We ran DFT-r2SCAN on TaAl [Cmmm, orthorhombic] and found that its density of states within about 0.2 eV of the Fermi level is 0.358 states/eV per atom.